First-principles data

## HfPo2 (space group P-3m1)
DFT-HSE06 results
theoretical E_g^SOC: 0.00 eV

## C₁₄H₁₀F₆N₆ (space group C2/c, monoclinic)
r²SCAN+rVV10 results
m_e* (8° from [101]): 3.2 mₑ
electron effective mass along b: 5.8 mₑ
m_e* at 24° from a: 23 mₑ

## Ga₁₆Co₃Zr₄ (space group P4/mmm, tetragonal)
DFT-r2SCAN results
worst-axis ρ_0λ: 39.6 ×10⁻¹⁶ Ω m²

## Mn₂Cm₂O₇ (space group Fd3̄m, cubic)
r²SCAN+U results
number of electrons in occupied 3d states per Mn atom: 4.8
E_F-referenced center of mass of the occupied Mn 3d partial DOS: -4.86 eV
Cm 6d PDOS per atom integrated over occupied states: 1.1
Cm 6d band centre vs. E_F (occupied states): -4.35 eV
Cm 5f PDOS per atom integrated over occupied states: 7.1
Cm 5f band centre vs. E_F (occupied states): -1.71 eV